DFT results

substitutional Cl on Al sites at the Σ3 (112)[11̄0] STGB in CsCl-structured RuAl, 1.15 solute atoms per nm² by PBEsol (remark: not checked against measurements) => segregation energy from the same sort of site in bulk RuAl (negative if bound) at the most stable site -0.85 eV